* tantalum mononitride (TaN) (space group No. 189), Mn diffusion by exchange with a vacancy, Ta-substitutional, in a pair with V_Ta, rich limits at Δμ_i = 0 or zero vacancy formation energy, whichever is reached first, without other compounds: DFT-r2SCAN (remark: this method missed its lab check; may not be converged with the cell's size; diffusion in real samples may be far faster) activation energy of diffusion with equilibrium vacancies (Ta-rich) 7.13 eV, activation energy of diffusion with equilibrium vacancies (N-rich) 4.43 eV